* native oxide of Co metal (wurtzite CoO(0001) model, 5.7 bridging OH groups per nm²), reaction MoO2Cl2 → MoO2Cl* + Cl* at a full inhibitor layer of acetylacetone (enol) (bound by Hacac + OH* → C5H7O2* + H2O; 2.8 per nm²), supercell area 1.40 nm², p_gas = 10 Pa: transition-state theory on HSE06-D3(BJ)//r2SCAN+rVV10 (remark: not checked against measurements; a lower path may exist; from a constrained structure, not a true saddle; its electronic state is in doubt; the product can fall back, so it assumes a further step that takes 1 s; the top may be a constrained point on the way into the layer; with estimated vibrations) log10 of net reaction events per site per second at 250 °C, disregarding competing reactions -10.0, log10 of net reaction events per site per second at 400 °C, disregarding competing reactions -4.8, log10 of net reaction events per site per second at 550 °C, disregarding competing reactions -1.4
* bare Mo(110) surface, reaction Si(NCO)4 → Si(NCO)3* + NCO* at a full inhibitor layer of butanethiol (bound by BuSH → C4H9S* + ½ H2; 5.9 per nm²), supercell area 1.54 nm², p_gas = 10 Pa: transition-state theory on optB88-vdW//r2SCAN+rVV10 (remark: not checked against measurements; from a constrained structure, not a true saddle; its electronic state is in doubt; the inhibitors move aside, over an unknown barrier; the top may be a constrained point on the way into the layer; with estimated vibrations) log10 of net reaction events per site per second at 150 °C, disregarding competing reactions -37.1, log10 of net reaction events per site per second at 250 °C, disregarding competing reactions -31.2, log10 of net reaction events per site per second at 350 °C, disregarding competing reactions -27.2